First-principles data

TaZn3 (I4/mmm) by PBEsol -> elastic constant C33 175.0 GPa, elastic constant C44 61.50 GPa, Poisson's ratio (Hill average) 0.319, longitudinal speed of sound in a polycrystal 4.504 km/s, transverse speed of sound in a polycrystal 2.321 km/s, elastic Debye temperature 316.1 K
SrPb2Te3 (#164) by r²SCAN -> mean electron effective mass 0.20 electron masses
KCN5O2 (#14) by MACE-MPA-0 (machine-learned potential) (remark: doubtful: it relaxed to a cell whose proportions differ from the given one's by over 8%) -> formation energy -0.22 eV per atom
Pt2Cu (#227) by r²SCAN -> lattice constant a 7.296 Å, density 15.52 g/cm³, mean distance to the nearest neighbour 2.728 Å